Task: estimate the PBE0-D3(BJ) on r2SCAN+rVV10 geometries result for one Ar atom in a-SiO2 (most stable location in one simulation box, center-to-nearest-atom distance in undisturbed glass: 3.12 Å, shortest contact: Ar···O 3.15 Å) (remark: not checked against measurements; a learned potential made the glass).
Answer: energy of solution from the gas phase (negative if energetically favourable) -0.21 eV